Simulation summary

La2AuGa2 in C2/m by r2SCAN meta-GGA → Ga 4s orbital occupancy per atom 1.2, DOS-weighted average of E − EF over occupied Ga 4s states -6.07 eV, Ga 4p orbital occupancy per atom 2.3, DOS-weighted average of E − EF over occupied Ga 4p states -1.78 eV
Na2TlPuCl8 in P2/m by r²SCAN+rVV10 shifted to the HSE06 gap → n(589 nm) at 29° from the a axis 1.77, refractive index (589 nm, 32° from c) 1.88, real part of the refractive index for E ∥ b at 589 nm 1.96
Bi₄Pd₄Ba₃ in Pmmm by r²SCAN+rVV10 → formation enthalpy -0.75 eV/atom
rock-salt YSb in Fm-3m by r²SCAN+rVV10 → Im ε_inter at ħω = 0.5 eV 2.3, Im ε_inter at ħω = 0.75 eV 0.47, Im ε_inter at ħω = 1 eV 7.7, Im ε_inter at ħω = 1.25 eV 16, Im ε_inter at ħω = 1.5 eV 13, Im ε_inter at ħω = 2 eV 12
Ga₂Ca₃As₄ in Pnnm by r2SCAN meta-GGA → avg. Bader vol. (Ca) 14.3 Å3, avg. Bader vol. (Ga) 16.9 Å3, avg. Bader vol. (As) 34.7 Å3
RuCoBaP₂ in I4̄m2 by r2SCAN meta-GGA → resistivity–mean free path product along the worst axis 58.8 ×10⁻¹⁶ Ω m²
huntite-type YGa₃B₄O₁₂ by r2SCAN meta-GGA → Vzz at the Y nucleus -4.82 ×10²¹ V/m², asymmetry parameter of the electric field gradient at Y 0.00, Vzz at the Ga nucleus -1.26 ×10²¹ V/m², asymmetry parameter of the electric field gradient at Ga 0.00, magnitude of e²qQ/h at the Ga site 5.19 MHz, highest ν_NQR(Ga) 2.60 MHz
Sr2GaSnP in P21/m by r²SCAN+rVV10 → second-order elastic constant C46 -1.1 GPa
Pt2Ag8Au in C2/m by r2SCAN meta-GGA → plasma frequency 5.99 eV, Fermi-surface rms average of vF 8.69 ×10⁵ m/s, ρ0λ product 12.7 ×10⁻¹⁶ Ω m², minimum plasma energy ħω_p 5.87 eV, maximum plasma energy ħω_p 6.05 eV, ρλ along the most favorable axis 12.1 ×10⁻¹⁶ Ω m²
C₁₂H₁₈Fe₃N₄O₁₈ in P1̄ by r²SCAN+U+rVV10 → effective electron mass at 15° to the [101̄] direction 2.8 m0, effective electron mass at 14° to the [101] direction 5.6 m0, me* at 12° from b 20 m0
In₅Ti₂ in P4/mbm by r2SCAN meta-GGA → unscreened plasma energy of the conduction electrons 2.42 eV, minimum principal-axis bare plasma energy ħω_p,min 1.87 eV, solar absorptance at zero transmittance 43 %, luminous transmittance T_lum for a 10 nm thin film 20 %, mean interband ε″ (800–2500 nm) 38
Sm₂K₃SbTe₆ in C2/m by HSE06 hybrid DFT (remark: 4f levels left out) → calculated energy gap 2.38 eV
Co₃GeSi₂ in P6/mmm by r2SCAN meta-GGA → volume-normalized absorption cross section of a small nanosphere in water (400–700 nm) 20 μm²/μm³, volume-normalized absorption cross section of a small nanosphere in water (700–1350 nm) 2.7 μm²/μm³
C18H26Lu2N2O20 in P-1 by r²SCAN+rVV10 → second-order elastic constant C45 -5.1 GPa, second-order elastic constant C46 3.0 GPa, second-order elastic constant C56 -3.3 GPa
V₆MgO₁₅ in Cm by r²SCAN+U → N(EF) 0.048 per eV per atom
AgTlS in Pnma by r2SCAN meta-GGA → Pugh ratio (K/G) 3.13, compressional wave velocity 2.47 km/s, shear sound velocity 1.17 km/s, average speed of sound 1.32 km/s, Debye characteristic temperature 135 K, glass limit of κ_lat 0.32 W m⁻¹ K⁻¹
PtY₆Te₃S₂ in C2/m by r²SCAN+rVV10 → unscreened plasma energy of the conduction electrons 1.91 eV, minimum principal-axis bare plasma energy ħω_p,min 1.77 eV, lowest plasmon energy 15.95 eV, solar absorptance at zero transmittance 60 %, luminous transmittance T_lum for a 10 nm thin film 55 %, spectral extent of optical hyperbolicity 0.00 eV
CrNiO₄ in C2/m by HSE06 hybrid DFT → maximum absolute local magnetic moment on Ni (atomic-sphere integration) 1.70 μB; vs lab value: CrNiO4 (orthorhombic, Cmcm): ordered moment 1.28 μB (for Ni, 4.2 K)
V5WRu2 in I4/mmm by r2SCAN meta-GGA → N(EF) with SOC 0.62 per eV per atom, cohesive energy including spin-orbit coupling 5.67 eV/atom
RhTi₆As₂ in P6̄2m by r2SCAN meta-GGA → As 4p orbital occupancy per atom 3.9, DOS-weighted average of E − EF over occupied As 4p states -4.14 eV
AlLa₅S₄ in I4/m by r²SCAN+rVV10 → second-order elastic constant C16 25.3 GPa
NpLiBr₅ in C2/c by r²SCAN+rVV10 → Li–Br nearest-neighbor distance 2.52 Å, Np–Br nearest-neighbor distance 2.72 Å
ZnIrHfMg in F4̄3m by r2SCAN meta-GGA → bulk modulus B 145 GPa
Ga₃Ir₄ZrY₂ in P4̄m2 by r2SCAN meta-GGA → plasma frequency 3.11 eV, Fermi-surface rms average of vF 4.00 ×10⁵ m/s, ρ0λ product 21.0 ×10⁻¹⁶ Ω m², minimum plasma energy ħω_p 2.02 eV, maximum plasma energy ħω_p 3.53 eV, ρλ along the most favorable axis 16.2 ×10⁻¹⁶ Ω m²